{"formula": "(101) O4 Si1 Zn2 surface", "sg": "I-42m", "case": "outermost layer O, subsurface Zn, from the bulk band edges", "xc": "r2SCAN meta-GGA", "conduction band minimum below the vacuum level [eV]": 4.17}
{"formula": "(001) H26 Mg7 Sr6 surface", "sg": "C2/m", "case": "outermost layer 2 H, subsurface 2 Mg, from the bulk band edges", "xc": "HSE06 hybrid DFT", "ionization potential [eV]": 5.78}
{"formula": "Ge1 Li4 O4", "sg": "Cmcm", "case": "N-for-O substitution, at (0, 0.2, 0.51), Wyckoff 8f, defect E_form minimized over allowed chemical potentials", "xc": "r2SCAN with HSE06 band edges", "defect formation energy with E_F halfway between the VBM and CBM [eV]": 2.60}
{"formula": "ordered ZnSn0.5Si0.5N2", "sg": "Pmn2_1", "case": "Si vacancy, chemical potential limit: equilibrium with host decomposition phases", "xc": "r2SCAN with HSE06 band edges", "defect formation energy with E_F halfway between the VBM and CBM [eV]": 4.67}
{"formula": "(001) Co1 Fe3 surface", "sg": "Cmcm", "case": "outermost layer Co1 Fe3, subsurface Co1 Fe3", "xc": "r2SCAN meta-GGA", "E_surf [J m⁻²]": 2.65}
{"formula": "(110) B6 Cd1 H12 N4 O10 surface", "sg": "Fdd2", "case": "outermost layer H (out of NH4B2O2), subsurface half a plane of O, B, NH3B2O2 (out of NH4B2O2) and H2O2", "xc": "r2SCAN+rVV10", "vertical relaxation of surface hydrogen (negative towards the centre of the slab) [Å]": 0.06}
{"formula": "monoclinic HfO2", "case": "defect pair of a C-for-O substitution and a Nb-for-Hf substitution", "xc": "HSE06 hybrid DFT", "binding energy E_b (Fermi energy at mid-gap, positive means attraction) [eV]": 1.29, "binding energy E_b (Fermi energy at the conduction band edge, positive means attraction) [eV]": -0.47, "binding energy E_b (neutral pair from neutral constituents, positive means attraction) [eV]": 2.11}
{"formula": "Ba1 Ge2 O5", "sg": "Cmce", "case": "Ba_Ge–Ge_Ba double antisite, charge: 0", "xc": "r2SCAN meta-GGA", "remark": "ends as another defect, in which an exchanged atom lies far from the site that it was given", "defect formation energy E_form of a closely spaced antisite pair [eV]": 7.97}